crystal & symmetry & theory & result \\
\hline
Al$_5$Ni$_2$La$_4$ & P2/m, monoclinic & r2SCAN meta-GGA & elastic stiffness constant C$_{44}$ 33.6 GPa; elastic stiffness constant C$_{55}$ 20.0 GPa; elastic stiffness constant C$_{66}$ 28.3 GPa; elastic stiffness constant C$_{15}$ 9.0 GPa; elastic stiffness constant C$_{25}$ -0.3 GPa; elastic stiffness constant C$_{35}$ 6.0 GPa \\
Ga$_4$Ru$_2$Y$_3$ & C2/m, monoclinic & r2SCAN meta-GGA & σ$_{abs}$/V for a small spherical nanoparticle in water at λ = 400–700 nm 18 μm²/μm³; σ$_{abs}$/V for a small spherical nanoparticle in water at λ = 700–1350 nm 5.8 μm²/μm³ \\